compound  space group  system  method  remark  result
Al-doped polar orthorhombic HfO2 (Pca2₁) with Al on 6.25% of cation sites and charge-compensating vacancies on 1.56% of O sites  -  (111) film at 0% biaxial strain, one quasi-random Hf30Al2O63 cell, uniform polarization reversal with oxygen crossing the cation planes, through Pbcm  DFT (LDA)  not checked against measurements  switching barrier Eb 151.9 meV per formula unit; ΔE(reversed − initial), same dopant site occupancy 12.6 meV per formula unit; switched charge density along c divided by two (Ps) 70.6 μC/cm²
unsupported (011) nanosheet comprising 7 cationic layers of antipolar Pbca-Hf0.5Zr0.5O2  -  indexed on a 10.0 × 5.2 × 5.1 Å cell, Hf and Zr in alternate planes, bare  r2SCAN+rVV10  not checked against measurements  ⟨q_Bader⟩ of cations in cation layer 7 (numbered from the higher-E_vac side) 2.57 e
Cl on O's site in amorphous Ga-Zn oxide (Ga:Zn = 5:1)  -  at an O site originally bonded to Ga at 1.84 Å, Ga at 1.92 Å, Ga at 1.96 Å  HSE06 (relaxed in HSE06)  a learned potential made the glass; not checked against measurements; one site in one model  transition level (1+/1-) below Ec -0.36 eV
amorphous In-Ga-Zn-O (In:Ga:Zn = 4:1:1)  -  O atom (bonded to 1 In and 3 Zn at 1.97 to 2.14 Å), defect-free, quenched sample 1  DFT-r2SCAN  such values missed their lab check; a learned potential made the glass  ¹⁷O C_Q 1.89 MHz; ηQ 0.53
aqueous cleavage of the Si-O bond of SiH2(OSiH3)-OSiH3 (a cluster model of hydrogen silsesquioxane) by acid hydrolysis with H3O⁺  -  3 further explicit waters, etchant at 1 mol/L, associative path  DLPNO-CCSD(T)/CBS//B3LYP-D4 plus ωB97M-V/SMD solvation  this method missed its lab check; probably too high, as the hydronium must stay beside the bond  relative Gibbs energy of the pre-reactive complex (25 °C, separated reactants as zero) 43.9 kJ/mol; Gibbs free energy of the first transition state (Si-O bond formation and H transfer) relative to the separated reactants at 25 °C 87.4 kJ/mol; ΔGIM relative to the sum of the isolated reactants (adduct intermediate, T = 25 °C) 72.6 kJ/mol; G(TS2) − G(separated reactants) for Si–O bond breaking with H transfer at 25 °C 89.0 kJ/mol; free energy of the product complex with respect to the isolated reactants at 25 °C 58.9 kJ/mol
bare W(110)  -  reaction Hf(MeCp)2Me(OMe) → Hf(MeCp)2(OMe)* + Me* (Hf(MeCp)2Me(OMe) = methoxo(methyl)bis(methylcyclopentadienyl)hafnium) at a full inhibitor layer of trimethoxy(propyl)silane (bound by Si(nPr)(OMe)3 → SiC5H13O2* + CH2O* + ½ H2; 2.0 per nm²), less one molecule per cell,, 1.48 nm² cell, gas at 10 Pa  transition-state theory on rev-vdW-DF2//r2SCAN+rVV10  not checked against measurements; from a constrained structure, not a true saddle; other bonds change too; the product can fall back, so it assumes a further step that takes 1 s; the reference layer relaxed to a lower form; with estimated vibrations  common logarithm of the net per-site reaction rate in s⁻¹ at 150 °C, competition from other reactions ignored -4.1; common logarithm of the net per-site reaction rate in s⁻¹ at 250 °C, competition from other reactions ignored -4.8; common logarithm of the net per-site reaction rate in s⁻¹ at 350 °C, competition from other reactions ignored -6.8
bimolecular gas-phase exchange MoBr4 + Al(CH3)2Cl → MoBr3Cl + Al(CH3)2Br  -  -  collision-limit rate theory on ωB97M-V//ωB97X-D3(BJ)  not checked against measurements; no saddle was found, and the real rate may be far lower  log10 of an upper bound on the high-pressure-limit rate coefficient in cm³ molecule⁻¹ s⁻¹ at 100 °C -10.1; log10 of an upper bound on the high-pressure-limit rate coefficient in cm³ molecule⁻¹ s⁻¹ at 200 °C -9.9; log10 of an upper bound on the high-pressure-limit rate coefficient in cm³ molecule⁻¹ s⁻¹ at 300 °C -9.8; log10 of an upper bound on the high-pressure-limit rate coefficient in cm³ molecule⁻¹ s⁻¹ at 400 °C -9.7
gaseous V(iPr)Cl3  -  name: trichloro(isopropyl)vanadium  ωB97M-V//ωB97X-D3(BJ)  -  energy change of the cation on relaxation from the neutral geometry (with rearrangement) -0.75 eV; ΔE_relax (anion, neutral geometry → anion geometry) -0.53 eV
Si-H-terminated α-cristobalite SiO2(101) (4.9 groups/nm²)  -  reaction Si-H* + SiMe3(NMe2) → Si-NMe2* + SiHMe3 (SiMe3(NMe2) = (dimethylamino)trimethylsilane), 1.63 nm² cell  r2SCAN+rVV10  not checked against measurements  reaction energy before product desorption, relative to the separated reactants -0.62 eV; ΔEr for non-interacting reactants going to non-interacting products -0.30 eV; E_des of the gaseous product 0.32 eV
a free-standing (11-20) film of 6 cation layers cut from α (corundum, R-3c) Al2O3  -  indexed on a 4.8 × 4.8 × 13.0 Å cell, with 4 H2O taken up on each face per 36 Å² cell  PBEsol on r2SCAN+rVV10 geometries  not checked against measurements; some molecules are loosely bound and turn easily; sensitive to the arrangement of H  absolute value of the vacuum-level discontinuity across the film 0.53 eV
ethylenediamine-promoted aqueous Si-Si hydrolysis in Si(OH)3-SiH3 (Si cluster model)  -  3 further explicit waters, etchant at 1 mol/L, an alternative to the lowest path found, associative path  ωB97M-V/C-PCM//B3LYP-D4  this method missed its lab check  activation free energy at 25 °C (largest rise from the reactants or any earlier minimum) 44.6 kJ/mol
4H-SiC  P63mc  Mg on Si's site, on the 2a site with 4 C neighbours at a mean 1.88 Å  DFT-r2SCAN  a lower state may be missing  number of unpaired electrons in the -1 charge state 1; number of unpaired electrons in the -2 charge state 0.0
H-terminated Si(100)-(2×1) (one H per dimer atom)  -  band of the C-C stretch of CH bonded to two C and Ru (mixed with the skeletal bend at Ru bonded to five C and three Si; the lower in wavenumber of 2 such; one mode per cell) at the reacting site after the step Si-H* + RuCp2 → Si-Ru(C5H5)* + CpH, 1.2 nm² cell  r2SCAN+rVV10  not checked against measurements; this method's intensities are noisy on Si and Ge, and weak ones by twofold or more; the product may have lower forms  infrared intensity I⊥ (per cell, field perpendicular to the surface plane) 2.6 km/mol
CH3N(CH3)CH2CN(CH3)CH3(ads) → CH3N(CH2)CH2CN(CH3)CH3(ads) + H(ads) on the Co(0001) surface  -  -  RPBE//rev-vdW-DF2  not checked against measurements  surface reaction energy ΔE, each adsorbate in its own cell 0.22 eV
the second intermediate in the aqueous oxidation of the Si-Si bond of Si(SiH3)(OH)2-SiH3 (a cluster model of silicon) by H2O2  -  3 further explicit waters, etchant at 1 mol/L, multistep oxidation; at this point: adduct  ωB97M-V/SMD//B3LYP-D4  -  Si-Si Wiberg bond order (bond to the leaving group) 0.91; IAO charge on the central Si atom 1.04 e; intrinsic atomic orbital (IAO) charge of the departing silicon 0.34 e
amorphous In-Ga-Zn-O (In:Ga:Zn = 3:1:2)  -  O atom (bonded to 2 In and 1 Ga; to 3 In and 1 Ga without the defect; 3.64 Å from the defect) at interstitial H (charge -1; as a hydroxyl; nearest metals Zn at 2.2 Å, In at 2.4 Å, In at 2.6 Å, In at 2.7 Å and Ga at 3.0 Å)  DFT-r2SCAN  such values missed their lab check; a learned potential made the glass; metals trap two of the electrons, and in HSE06 such forms are almost never as stable as charge +1  ¹⁷O C_Q 4.83 MHz; ηQ 0.27
H at an interstitial site in amorphous In-Ga-Zn oxide (In:Ga:Zn = 1:4:1 at. ratio)  -  174-atom sample no. 4, Fermi level at the conduction band minimum, against ½H2  DFT-r2SCAN  a learned potential made the glass; not checked against measurements  formation energy at the most stable site in charge state +1 -1.08 eV; energy of formation at the most favourable site (charge -1, only the hydride included at -1) 0.89 eV; formation energy of a hydroxyl with two nearby trapped electrons at the most stable site in charge state -1 0.07 eV
the first transition state in the aqueous cleavage of the Si-F bond of Si(OH)2F-F by water (helped by HF)  -  3 further explicit waters, etchant at 1 mol/L, associative path; at this point: Si-O forms and H transfer  B3LYP-D4/C-PCM  -  internuclear distance of the scissile Si–F bond to the leaving group 1.619 angstrom; imag. freq. (abs. value) 55 cm⁻¹; silicon–oxygen separation along the forming bond 2.520 angstrom; ∠(forming bond, bond to LG) 174 °
aqueous [WO(OH)4(H2O)]⁻  -  distorted octahedral, doublet  ωB97M-V/SMD//B3LYP-D4 with no outer waters  -  HOMO level -7.235 eV; ε_LUMO (orbital may be diffuse) 0.803 eV; solvation energy ΔE_solv in implicit solvent -336.9 kJ/mol; dipole moment about the center of mass 8.42 D
the gas-phase reaction InH2(OiPr) → InH2(OH) + propene  -  -  ωB97M-V//PBE0-D3(BJ)  not checked against measurements  reaction enthalpy change, ΔH_rxn (298 K) 56.3 kJ/mol; ΔGr at 298 K and 1 bar 7 kJ/mol; ΔGr at 500 K and 1 bar -29 kJ/mol; ΔGr at 700 K and 1 bar -63 kJ/mol
amorphous In-Ga oxide (In:Ga = 1:5)  -  H atom (neighbours Ga at 2.06 Å (which has 4 O); nearest O at 2.21 and 2.46 Å; H at 2.20 Å) with the most spin in its sphere at an O vacancy holding two H (charge +1; as two H on metals; the missing O was bonded to 1 In and 3 Ga; nearest metals Ga at 2.1 Å, Ga at 2.3 Å, In at 2.3 Å, Ga at 2.9 Å and In at 3.6 Å)  DFT-r2SCAN  a learned potential made the glass; the structure isn't a minimum in HSE06; this form is never the stable one in HSE06  isotropic hyperfine constant A_iso of ¹H 1201 MHz; A_min(¹H) (hyperfine principal value of smallest magnitude) 1194 MHz; middle eigenvalue of the ¹H hyperfine matrix (ordered by magnitude) 1201 MHz; principal ¹H hyperfine coupling constant of greatest magnitude 1210 MHz
gas-phase dissociation YCl3(NHMe2) → YCl3 + HNMe2  -  -  r2SCAN-D4//ωB97X-D3(BJ)  not checked against measurements  bond dissociation energy at 0 K 1.66 eV
Mo(110), with half a layer of O in threefold hollows (2×1)  -  surface Mo atom (bonded to 2 O and 10 Mo, and to S of the adsorbate; 1.1 Å below the adsorbate-free surface's top heavy atom) beside reacted HexSH (split into C6H13S (on Mo) and H (on Mo)), coverage 0.89 per nm²  r2SCAN+rVV10  other products may be lower  shortest Mo–O bond 2.06 angstrom; longest Mo-O bond distance 2.08 angstrom; smallest bonded Mo–Mo distance 2.70 angstrom; largest bond length d(Mo–Mo) 3.18 angstrom; surface–adsorbate Mo–S bond length 2.48 angstrom
amorphous In-Ga oxide (In:Ga = 1:1)  -  O atom (neighbours Ga at 2.01 Å (which has 5 O), In at 2.19 Å (5 O), In at 2.21 Å (6 O), Ga at 2.31 Å (4 O); 2.3 Å from the defect) at an O vacancy holding one H (charge +1; as H on metal; the missing O was bonded to 3 In and 1 Ga; nearest metals Ga at 1.8 Å, In at 2.3 Å, In at 2.4 Å, Ga at 3.2 Å and In at 3.3 Å)  HSE06 ΔSCF on r2SCAN geometries  not checked against measurements; a learned potential made the glass; without the cell's charged background, about 0.2 eV higher per unit of positive charge  XPS chemical shift ΔEb of the O 1s level relative to its mean in the defect-free film -0.13 eV
cleavage of the Si–N bond of the silicon nitride cluster model Si(NH2)(OH)2-NH2 by H3PO4 in aqueous solution  -  3 further explicit waters, etchant at 1 mol/L, associative path  r2SCAN-D4/SMD//B3LYP-D4  this method missed its lab check; the change with temperature is unreliable; ωB97M-V's Si-N barriers are far below those from measured etch rates  lg(k/s⁻¹) per bond from Eyring theory at 80 °C and c(etchant) = 1 mol/L 7.7; lg(k/s⁻¹) per bond from Eyring theory at 160 °C and c(etchant) = 1 mol/L 8.9
reaction in which H2O2 keeps its own O–O bond while splitting the Y–O bond of Y(OH)2(H2O)–OSi(OH)3 (a cluster model of yttrium silicate) in water  -  3 further explicit waters, etchant at 1 mol/L, an alternative to the lowest path found, a path on which the metal first binds the new group  r2SCAN-D4/SMD//B3LYP-D4  this method missed its lab check; the metal has fewer neighbors than in many solids, so may react far more easily than its film; the metal may hold too few waters; ωB97M-V's barriers on metals are below measured ones; forms with a further bridge, which can be much lower, were left out  activation free energy at 25 °C (largest rise from the reactants or any earlier minimum) 53.4 kJ/mol
two-atom system of uncharged Si and La in free space  -  lowest electronic state found, relative to the separate atoms  scalar-relativistic LDA  not checked against measurements  interaction energy ΔE_int at 1.2 Å 66.49 eV; interaction energy ΔE_int at 1.3 Å 43.82 eV; interaction energy ΔE_int at 1.4 Å 28.05 eV; interaction energy ΔE_int at 1.5 Å 17.15 eV; interaction energy ΔE_int at 1.6 Å 9.839 eV; interaction energy ΔE_int at 1.8 Å 1.720 eV
β-Si3N4(0001) with 6.0 NH2/nm² and 6.0 NH/nm²  -  band of the antisymmetric N-H stretch of hydrogen-bonded NH2 bonded to Si (one mode per cell) at the reacting site before the step N-MoCl4* + NH3 → N-MoCl3(NH2)* + HCl (earlier: MoCl5 binds at N-H and loses Cl as HCl; one surface proton had also moved), 1.5 nm² cell  r2SCAN+rVV10  -  mean internuclear distance r of the bonds taking part in the stretch 1.013 angstrom; Cartesian spring constant between the bonded atoms along the internuclear axis 41.0 eV/Å²; hydrogen-bond length from H to Cl or N 2.27 Å
borophosphosilicate glass with a 3:2:14 molar ratio of boron to phosphorus to silicon (model composition Si28B6P4O75)  -  reaction P=O + H2O → P(OH)-OH of one molecule with one P=O bond, at one 1.45 Å bond picked as typical, with the attacked P bonded to O at 1.45, O at 1.57, O at 1.57 and O at 1.58 Å, and the double bond's O to P at 1.45 Å, the 1st of 2 such  rev-vdW-DF2 on r2SCAN+rVV10 geometries  not checked against measurements; the glass is a bond-switching model; other bonds change too  encounter complex energy relative to the infinitely separated molecule and glass -0.49 eV
one additional N atom incorporated in an amorphous MoN matrix  -  mean over cells  DFT-r2SCAN  not checked against measurements; a most stable site has a host atom moved to another place, and a lower one may have been missed; a learned potential made the glass  zero-point correction to the solution energy at the most stable site (from N2 gas) 0.02 eV
amorphous InGaZnO4  -  In atom (with a share of the trapped electrons; neighbours O at 2.14, 2.17, 2.19, 2.21 and 2.24 Å; nearest metal Ga at 2.74 Å; 4.63 Å from the defect) at interstitial H (charge -1; as a hydroxyl; nearest metals Ga at 2.5 Å, Ga at 2.7 Å, In at 2.8 Å, Ga at 3.2 Å and Zn at 3.2 Å)  DFT-r2SCAN  a learned potential made the glass; it may ionize in a larger cell; metals trap two of the electrons, and in HSE06 such forms are almost never as stable as charge +1; includes a lasting rearrangement of the glass  change in s-orbital occupation in the atomic sphere relative to the same atom in the defect-free structure 0.06
Al0.75Sc0.25N, layered hexagonal, buckling suppressed by constraint, Gd dopant on 4.17% of cation sites  -  stress-free, one quasi-random Al34Sc12Gd2N48 cell  DFT-r2SCAN  the same calculation in HSE06 missed its lab check; 4f levels left out  theoretical bandgap energy (counting any defect levels) 2.08 eV